Crystal & Symmetry & Case & Functional & Remark & Mean electron mass [m_e] \\
\hline
Ge$_2$Sc$_2$S$_2$Te$_3$ & Cm, No. 8 & at 1.5 GPa & GGA-PBE & - & 0.54 \\
Al$_3$YLa$_2$O$_9$ & P$\bar{3}$m1, No. 164 & +1.6% uniaxial strain along [11-20], other dimensions held & GGA-PBE & - & 0.55 \\
TaSbO$_5$ & I4mm, No. 107 & at 2.5 GPa & GGA-PBEsol & - & 1.21 \\
NbTaO$_5$ & Pmn2$_1$, No. 31 & - & DFT-LDA & - & 0.48 \\
gallium niobate & Pmc2$_1$, No. 26 & +0.75% shear strain between [100] and [010] & GGA-PBE & doubtful & 2.31 \\
Ba3ZrTi2O9 & Pmm2 & at 6 GPa & r2SCAN meta-GGA & doubtful: the result may have an error that comes from the set-up or the analysis & 1.00 \\
zincblende Si$_{0.5}$Ge$_{0.5}$ & F$\bar{4}$3m, No. 216 & +0.75% biaxial strain in the (001) plane & GFN1-xTB (tight binding) & doubtful: the gap is so narrow that the bands may be inverted & 0.32 \\
Ca2ZrTiO6 & Pmm2 & - & PBEsol+U & doubtful: it relaxed to a cell whose proportions differ from the given one's by over 8% & 0.80 \\